Computed values

Task: estimate the HSE06 result for La3YSc4O12 (Pm, #6).
Answer: computed band gap Eg 5.96 eV

Task: estimate the HSE06 result for MnSn2O6 (Pbcn) (remark: the magnetic order is undecided).
Answer: magnetic moment 0.00 Bohr magnetons per atom

Task: estimate the r2SCAN+rVV10 result for Ca3P2 (C2/m, #12).
Answer: E_form -1.33 eV atom⁻¹
In experiments on Ca3P2 (phase not stated), the formation enthalpy is -506.5 kJ/mol (298 K, relative to white phosphorus).

Q: What does HSE06 give for InV3O9 (P2_1/m, #11)?
A: The E_form is -2.06 eV atom⁻¹.

Q: What does r2SCAN+rVV10 give for Hg3Zn2TeSe4 (Imm2, #44)?
A: The E_form is -0.42 eV atom⁻¹.

Task: estimate the r²SCAN result for the La4TeS3(10-12) surface (P6_3/mmc, #194).
Answer: vacuum work function 2.82 eV

Q: What does r²SCAN give for the Nb2Al(301) surface (P4_2/mnm, #136)?
A: The surface energy is 2.46 J m⁻².

Q: What does r2SCAN+rVV10 give for the In2SiTe(110) surface (I-42d, #122)?
A: The ionization potential (IP) is 4.97 eV.